Simulation summary

BEEF-vdW run on Ga2SeTeS (Cc) finished: average volume per atom = 28 Å³ per atom